Calculated properties

Formula	Space group	System	Functional	Remark	Isotropic part of the ²⁹Si hyperfine tensor [MHz]	²⁹Si dipolar hyperfine coupling T (A∥ = a_iso + 2T) [MHz]
diamond cubic Si	Fd-3m	Ge on Si's site next to a vacancy of Si, charge -1, spin 3/2, about C3v symmetry, nucleus: Si with 3 Si at 2.35 to 2.37 Å and 1 Ge at 2.44 Å, 4.37 Å from the atom with the most spin, mean of 3 alike	r2SCAN on HSE06 geometries	the ground state is unsure; the isotropic part lacks core polarization	-13.8	-2.35